Computed values

Calculations on CaSn₂O₅ [Pbam, orthorhombic] with HSE06 yield a volume of 13.3 A^3/atom.

Calculations on Cu₃NbTe₂Se₂ [Cmm2, orthorhombic] with HSE06 yield a calculated band gap of 1.72 eV.